DFT results

crystal, symmetry, case, theory, remark, electronic density of states near the Fermi level (within about 0.2 eV) [states/eV per atom]
(11-20)-oriented rhombohedral Ge4Si3C surface, R3m, 7.5 Å film, PBEsol, doubtful, 0.221